InGaZnO4 quenched into the amorphous state at 270 K ps⁻¹, Ga atom (bonded to 4 O; 2.67 Å from the defect) at an O vacancy (charge +2; the missing O was bonded to 2 Ga and 1 Zn; nearest metals Ga at 2.1 Å, Ga at 2.7 Å, Zn at 2.7 Å, Ga at 3.4 Å and Zn at 3.9 Å) | r²SCAN (remark: not checked against measurements; a learned potential made the glass; without the cell's charged background, about 0.2 eV higher per unit of positive charge; with the core hole its sign may differ) | Ga 1s binding energy shift in the initial-state approximation, relative to the Ga mean in the pristine film 0.38 eV | Ga 1s BE shift (initial state only, same atom, defective minus pristine) 0.61 eV